DFT results

Task: estimate the DFT (r2SCAN) result for Ni2PtAl3 (P4/mmm).
Answer: worst-axis resistivity scaling figure of merit ρ0 × λ 10.5 ×10⁻¹⁶ Ω m²

Q: What does DFT (r2SCAN) give for La₂Pd₂Si (C2/c)?
A: The worst-axis resistivity scaling figure of merit ρ0 × λ is 103 ×10⁻¹⁶ Ω m².